[ωB97M-V//ωB97X-D3(BJ)] the gas-phase protolysis TaF5 + (CH3)3CNH2 → Ta((CH3)3CNH)F4 + HF: quantum tunnelling correction factor at 100 °C from the Eckart model for the highest transition state = 1, quantum tunnelling correction factor at 200 °C from the Eckart model for the highest transition state = 1, quantum tunnelling correction factor at 300 °C from the Eckart model for the highest transition state = 1, quantum tunnelling correction factor at 400 °C from the Eckart model for the highest transition state = 1
[ωB97M-V//ωB97X-D3(BJ)] the gas-phase reaction HfI4 + Si(OOH)(OSiH3)3 → Hf(OOSi(OSiH3)3)I3 + HI, second reactant: a molecular model of a hydroperoxide; surface modeled: silica (remark: another of the model's groups binds in the highest saddle, which may lie too low): quantum tunnelling correction factor at 100 °C from the Eckart model for the highest transition state = 1, quantum tunnelling correction factor at 200 °C from the Eckart model for the highest transition state = 1, quantum tunnelling correction factor at 300 °C from the Eckart model for the highest transition state = 1, quantum tunnelling correction factor at 400 °C from the Eckart model for the highest transition state = 1
[ωB97M-V//ωB97X-D3(BJ)] gas-phase oxidative addition Pt(CH3)2(cod) + CH3OH → PtH(CH3O)(CH3)2(cod), cod: 1,5-cyclooctadiene: quantum tunnelling correction factor at 100 °C from the Eckart model for the highest transition state = 1.7, quantum tunnelling correction factor at 200 °C from the Eckart model for the highest transition state = 1.4, quantum tunnelling correction factor at 300 °C from the Eckart model for the highest transition state = 1.2, quantum tunnelling correction factor at 400 °C from the Eckart model for the highest transition state = 1.2
[ωB97M-V//ωB97X-D3(BJ)] oxidative addition RhCl(PF3)2(g) + H2(g) → RhH2Cl(PF3)2(g): quantum tunnelling correction factor at 100 °C from the Eckart model for the highest transition state = 1, quantum tunnelling correction factor at 200 °C from the Eckart model for the highest transition state = 1, quantum tunnelling correction factor at 300 °C from the Eckart model for the highest transition state = 1, quantum tunnelling correction factor at 400 °C from the Eckart model for the highest transition state = 1
[ωB97M-V//ωB97X-D3(BJ)] gas-phase ligand-exchange reaction SiBr4 + AlCl3 → SiBr3Cl + AlBrCl2: quantum tunnelling correction factor at 100 °C from the Eckart model for the highest transition state = 1, quantum tunnelling correction factor at 200 °C from the Eckart model for the highest transition state = 1, quantum tunnelling correction factor at 300 °C from the Eckart model for the highest transition state = 1, quantum tunnelling correction factor at 400 °C from the Eckart model for the highest transition state = 1
[ωB97M-V//ωB97X-D3(BJ)] gas-phase reaction AlCl3 + HCOOH → Al(HCOO)Cl2 + HCl: quantum tunnelling correction factor at 100 °C from the Eckart model for the highest transition state = 1, quantum tunnelling correction factor at 200 °C from the Eckart model for the highest transition state = 1, quantum tunnelling correction factor at 300 °C from the Eckart model for the highest transition state = 1, quantum tunnelling correction factor at 400 °C from the Eckart model for the highest transition state = 1
[ωB97M-V//ωB97X-D3(BJ)] the gas-phase protolysis SiH(CH3)3 + N2H4 → SiH(CH3)2(NHNH2) + CH4: quantum tunnelling correction factor at 100 °C from the Eckart model for the highest transition state = 2.9, quantum tunnelling correction factor at 200 °C from the Eckart model for the highest transition state = 1.8, quantum tunnelling correction factor at 300 °C from the Eckart model for the highest transition state = 1.5, quantum tunnelling correction factor at 400 °C from the Eckart model for the highest transition state = 1.3
[ωB97M-V//ωB97X-D3(BJ)] oxidative addition Ni(PF3)3(g) + SiH4(g) → NiH(SiH3)(PF3)3(g): Eckart transmission coefficient κ at 100 °C (highest TS, triplet pathway) = 1, Eckart transmission coefficient κ at 200 °C (highest TS, triplet pathway) = 1, Eckart transmission coefficient κ at 300 °C (highest TS, triplet pathway) = 1, Eckart transmission coefficient κ at 400 °C (highest TS, triplet pathway) = 1
[ωB97M-V//ωB97X-D3(BJ)] gas-phase reaction SiCl3(CH2CH2CH3) + Si(OH)(NH2)3 → Si(NH2)3(OSiCl2(CH2CH2CH3)) + HCl, second reactant: a molecular model of a silanol on nitride; surface modeled: silicon nitride: quantum tunnelling correction factor at 100 °C from the Eckart model for the highest transition state = 1, quantum tunnelling correction factor at 200 °C from the Eckart model for the highest transition state = 1, quantum tunnelling correction factor at 300 °C from the Eckart model for the highest transition state = 1, quantum tunnelling correction factor at 400 °C from the Eckart model for the highest transition state = 1
[ωB97M-V//ωB97X-D3(BJ)] H + MoI4 → HI + MoI3 (abstraction, gas phase): quantum tunnelling correction factor at 100 °C from the Eckart model for the highest transition state = 1, quantum tunnelling correction factor at 200 °C from the Eckart model for the highest transition state = 1, quantum tunnelling correction factor at 300 °C from the Eckart model for the highest transition state = 1, quantum tunnelling correction factor at 400 °C from the Eckart model for the highest transition state = 1
[ωB97M-V//ωB97X-D3(BJ)] the gas-phase protolysis Ir(EtCp)(chd) + CH3OH → Ir(CH3O)(chd) + EtCpH, EtCpH: 1-ethylcyclopentadiene, chd: 1,3-cyclohexadiene: quantum tunnelling correction factor at 100 °C from the Eckart model for the highest transition state = 1, quantum tunnelling correction factor at 200 °C from the Eckart model for the highest transition state = 1, quantum tunnelling correction factor at 300 °C from the Eckart model for the highest transition state = 1, quantum tunnelling correction factor at 400 °C from the Eckart model for the highest transition state = 1
[ωB97M-V//ωB97X-D3(BJ)] the gas-phase silylation TaF5 + Si2H6 → Ta(SiH3)F4 + SiH3F: quantum tunnelling correction factor at 100 °C from the Eckart model for the highest transition state = 1, quantum tunnelling correction factor at 200 °C from the Eckart model for the highest transition state = 1, quantum tunnelling correction factor at 300 °C from the Eckart model for the highest transition state = 1, quantum tunnelling correction factor at 400 °C from the Eckart model for the highest transition state = 1
[ωB97M-V//ωB97X-D3(BJ) (ωB97X-V for some structures)] the gas-phase oxidative addition Mo(CO)5 + SiH2Cl2 → MoH(SiHCl2)(CO)5: quantum tunnelling correction factor at 100 °C from the Eckart model for the highest transition state = 1, quantum tunnelling correction factor at 200 °C from the Eckart model for the highest transition state = 1, quantum tunnelling correction factor at 300 °C from the Eckart model for the highest transition state = 1, quantum tunnelling correction factor at 400 °C from the Eckart model for the highest transition state = 1
[ωB97M-V//ωB97X-D3(BJ)] H + MoO2I2 → HI + MoO2I (abstraction, gas phase): quantum tunnelling correction factor at 100 °C from the Eckart model for the highest transition state = 1, quantum tunnelling correction factor at 200 °C from the Eckart model for the highest transition state = 1, quantum tunnelling correction factor at 300 °C from the Eckart model for the highest transition state = 1, quantum tunnelling correction factor at 400 °C from the Eckart model for the highest transition state = 1
[ωB97M-V//ωB97X-D3(BJ)] gas-phase reaction Hf(N(CH3)2)4 + cyclo[CH2SiH2CH2SiH2] → Hf(CH2SiH2CH2SiH2N(CH3)2)(N(CH3)2)3, second reactant: a molecular model of a carbosilane ring of two Si; surface modeled: a low-k organosilicate (remark: another of the model's groups binds in the highest saddle, which may lie too low): quantum tunnelling correction factor at 100 °C from the Eckart model for the highest transition state = 1, quantum tunnelling correction factor at 200 °C from the Eckart model for the highest transition state = 1, quantum tunnelling correction factor at 300 °C from the Eckart model for the highest transition state = 1, quantum tunnelling correction factor at 400 °C from the Eckart model for the highest transition state = 1
[ωB97M-V//ωB97X-D3(BJ)] gas-phase reaction Al(CH3)2Cl + HCl → Al(CH3)Cl2 + CH4: quantum tunnelling correction factor at 100 °C from the Eckart model for the highest transition state = 1.4, quantum tunnelling correction factor at 200 °C from the Eckart model for the highest transition state = 1.2, quantum tunnelling correction factor at 300 °C from the Eckart model for the highest transition state = 1.1, quantum tunnelling correction factor at 400 °C from the Eckart model for the highest transition state = 1.1
[ωB97M-V//ωB97X-D3(BJ)] the gas-phase ligand exchange MoOCl4 + SiH2Cl2 → MoH(O)Cl3 + SiHCl3: quantum tunnelling correction factor at 100 °C from the Eckart model for the highest transition state = 1, quantum tunnelling correction factor at 200 °C from the Eckart model for the highest transition state = 1, quantum tunnelling correction factor at 300 °C from the Eckart model for the highest transition state = 1, quantum tunnelling correction factor at 400 °C from the Eckart model for the highest transition state = 1
[ωB97M-V//ωB97X-D3(BJ)] the gas-phase silylation Ni(acac)2 + Si2H6 → Ni(SiH3)(acac) + SiH3OC(CH3)(CHC(CH3)(O)), acac: acetylacetonate: quantum tunnelling correction factor at 100 °C from the Eckart model for the highest transition state = 1, quantum tunnelling correction factor at 200 °C from the Eckart model for the highest transition state = 1, quantum tunnelling correction factor at 300 °C from the Eckart model for the highest transition state = 1, quantum tunnelling correction factor at 400 °C from the Eckart model for the highest transition state = 1
[ωB97M-V//ωB97X-D3(BJ)] oxidative addition Co(CO)3(g) + H2(g) → CoH2(CO)3(g): quantum tunnelling correction factor at 100 °C from the Eckart model for the highest transition state = 1.2, quantum tunnelling correction factor at 200 °C from the Eckart model for the highest transition state = 1.1, quantum tunnelling correction factor at 300 °C from the Eckart model for the highest transition state = 1.1, quantum tunnelling correction factor at 400 °C from the Eckart model for the highest transition state = 1
[ωB97M-V//ωB97X-D3(BJ)] the gas-phase reaction Si(CH3)3(NHSi(CH3)3) + SiH3OH → Si(CH3)3(OSiH3) + Si(CH3)3(NH2), second reactant: a molecular model of a lone silanol, in its smallest model; surface modeled: silica: quantum tunnelling correction factor at 100 °C from the Eckart model for the highest transition state = 1, quantum tunnelling correction factor at 200 °C from the Eckart model for the highest transition state = 1, quantum tunnelling correction factor at 300 °C from the Eckart model for the highest transition state = 1, quantum tunnelling correction factor at 400 °C from the Eckart model for the highest transition state = 1
[ωB97M-V//ωB97X-D3(BJ)] gas-phase protolysis Ru(C2H5)Cp(CO)2 + N2H4 → Ru(NH2NH)(C2H5)(CO)2 + CpH: quantum tunnelling correction factor at 100 °C from the Eckart model for the highest transition state = 1, quantum tunnelling correction factor at 200 °C from the Eckart model for the highest transition state = 1, quantum tunnelling correction factor at 300 °C from the Eckart model for the highest transition state = 1, quantum tunnelling correction factor at 400 °C from the Eckart model for the highest transition state = 1
[ωB97M-V//ωB97X-D3(BJ)] gas-phase abstraction Ru(EtCp)(dmpd) + H → Ru(cyclo[C(CHCH3)CHCHCHCH])(dmpd) + H2, dmpd: 2,4-dimethylpentadienyl: quantum tunnelling correction factor at 100 °C from the Eckart model for the highest transition state = 3.2, quantum tunnelling correction factor at 200 °C from the Eckart model for the highest transition state = 2, quantum tunnelling correction factor at 300 °C from the Eckart model for the highest transition state = 1.6, quantum tunnelling correction factor at 400 °C from the Eckart model for the highest transition state = 1.4
[ωB97M-V//ωB97X-D3(BJ)] gas-phase ligand exchange MoH2Cp2 + Al(C2H5)3 → MoH(C2H5)Cp2 + AlH(C2H5)2: quantum tunnelling correction factor at 100 °C from the Eckart model for the highest transition state = 1.2, quantum tunnelling correction factor at 200 °C from the Eckart model for the highest transition state = 1.1, quantum tunnelling correction factor at 300 °C from the Eckart model for the highest transition state = 1.1, quantum tunnelling correction factor at 400 °C from the Eckart model for the highest transition state = 1.1
[ωB97M-V//ωB97X-D3(BJ)] gas-phase ligand exchange Ru(C2H5)Cp(CO)2 + SiCl4 → RuCpCl(CO)2 + SiCl3CH2CH3: quantum tunnelling correction factor at 100 °C from the Eckart model for the highest transition state = 1, quantum tunnelling correction factor at 200 °C from the Eckart model for the highest transition state = 1, quantum tunnelling correction factor at 300 °C from the Eckart model for the highest transition state = 1, quantum tunnelling correction factor at 400 °C from the Eckart model for the highest transition state = 1
[ωB97M-V//ωB97X-D3(BJ)] gas-phase reaction Ti(CH3)Cl3 + HCl → TiCl4 + CH4: quantum tunnelling correction factor at 100 °C from the Eckart model for the highest transition state = 1.3, quantum tunnelling correction factor at 200 °C from the Eckart model for the highest transition state = 1.2, quantum tunnelling correction factor at 300 °C from the Eckart model for the highest transition state = 1.1, quantum tunnelling correction factor at 400 °C from the Eckart model for the highest transition state = 1.1
[ωB97M-V//ωB97X-D3(BJ)] the gas-phase abstraction Ru(cymene)(tmm) + OH → Ru(cyclo[C(CH(CH2)(CH3))CHCHC(CH3)CHCH])(tmm) + H2O, cymene: p-cymene, tmm: trimethylenemethane: quantum tunnelling correction factor at 100 °C from the Eckart model for the highest transition state = 1, quantum tunnelling correction factor at 200 °C from the Eckart model for the highest transition state = 1, quantum tunnelling correction factor at 300 °C from the Eckart model for the highest transition state = 1, quantum tunnelling correction factor at 400 °C from the Eckart model for the highest transition state = 1
[ωB97M-V//ωB97X-D3(BJ)] the gas-phase addition VOCl3 + N2H4 → V(NH2NH)(OH)Cl3: quantum tunnelling correction factor at 100 °C from the Eckart model for the highest transition state = 8.8, quantum tunnelling correction factor at 200 °C from the Eckart model for the highest transition state = 3.4, quantum tunnelling correction factor at 300 °C from the Eckart model for the highest transition state = 2.2, quantum tunnelling correction factor at 400 °C from the Eckart model for the highest transition state = 1.8
[ωB97M-V//ωB97X-D3(BJ)] gas-phase reaction SiH3CH3 + HCl → SiH3Cl + CH4: quantum tunnelling correction factor at 100 °C from the Eckart model for the highest transition state = 1.3, quantum tunnelling correction factor at 200 °C from the Eckart model for the highest transition state = 1.2, quantum tunnelling correction factor at 300 °C from the Eckart model for the highest transition state = 1.1, quantum tunnelling correction factor at 400 °C from the Eckart model for the highest transition state = 1.1
[ωB97M-V//ωB97X-D3(BJ)] the gas-phase abstraction Ir(acac)(cod) + OH → Ir(cyclo[CH2CH2CHCHCH2CHCHCH])(acac) + H2O, acac: acetylacetonate, cod: 1,5-cyclooctadiene: quantum tunnelling correction factor at 100 °C from the Eckart model for the highest transition state = 1, quantum tunnelling correction factor at 200 °C from the Eckart model for the highest transition state = 1, quantum tunnelling correction factor at 300 °C from the Eckart model for the highest transition state = 1, quantum tunnelling correction factor at 400 °C from the Eckart model for the highest transition state = 1
[ωB97M-V//ωB97X-D3(BJ)] gas-phase reaction TiBr4 + H2O2 → Ti(OOH)Br3 + HBr: quantum tunnelling correction factor at 100 °C from the Eckart model for the highest transition state = 1.4, quantum tunnelling correction factor at 200 °C from the Eckart model for the highest transition state = 1.2, quantum tunnelling correction factor at 300 °C from the Eckart model for the highest transition state = 1.2, quantum tunnelling correction factor at 400 °C from the Eckart model for the highest transition state = 1.1
[ωB97M-V//ωB97X-D3(BJ)] gas-phase reaction WF6 + cyclo[CH2SiH2CH2SiH2] → W(CH2SiH2CH2SiH2F)F5, second reactant: a molecular model of a carbosilane ring of two Si; surface modeled: a low-k organosilicate: quantum tunnelling correction factor at 100 °C from the Eckart model for the highest transition state = 1, quantum tunnelling correction factor at 200 °C from the Eckart model for the highest transition state = 1, quantum tunnelling correction factor at 300 °C from the Eckart model for the highest transition state = 1, quantum tunnelling correction factor at 400 °C from the Eckart model for the highest transition state = 1
[ωB97M-V//ωB97X-D3(BJ) (ωB97X-V for some structures)] gas-phase oxygen atom transfer reaction Ru(C6H6) + N2O → RuO(C6H6) + N2: Eckart tunneling correction factor for the highest transition state on the singlet pathway at 100 °C = 1, Eckart tunneling correction factor for the highest transition state on the singlet pathway at 200 °C = 1, Eckart tunneling correction factor for the highest transition state on the singlet pathway at 300 °C = 1, Eckart tunneling correction factor for the highest transition state on the singlet pathway at 400 °C = 1